DFT results

DFT (LDA) gives monoclinic HfSnTiSe6 in Cm (remark: doubtful: it includes the strain energy of another functional's geometry) a ΔE_mix vs. C2/m Hf2TiSe6 and C2/m Sn2TiSe6 of 9.120 meV atom⁻¹.